Calculated properties

With ωB97X-D3(BJ), we obtain for gaseous SeOBr (name: bromooxoselenium) a distance between the selenium and oxygen atoms of 1.619 Å, a distance between the selenium and bromine atoms of 2.323 Å and a Br–Se–O angle of 106 degrees. With ωB97X-D3(BJ), we obtain for gaseous SeOF3⁺ (singlet, cation of: trifluorooxoselenium) a distance between the selenium and oxygen atoms of 1.548 Å, a center-to-ligand Se-F separation of 1.639 Å, a fluorine–selenium–fluorine angle of 100 degrees and a F–Se–O angle of 118 degrees. With ωB97X-D3(BJ), we obtain for gaseous SeOF⁺ (singlet, cation of: fluorooxoselenium) a distance between the selenium and oxygen atoms of 1.550 Å, a distance between the selenium and fluorine atoms of 1.668 Å and a F–Se–O angle of 106 degrees. With ωB97X-D3(BJ), we obtain for gaseous SeO2Br2⁻ (doublet, anion of: dibromodioxoselenium) a center-to-ligand Se-O separation of 1.607 Å, a center-to-ligand Se-Br separation of 2.596 Å, a bromine–selenium–bromine angle of 120 degrees, a Br–Se–O angle of 106 degrees and an oxygen–selenium–oxygen angle of 114 degrees.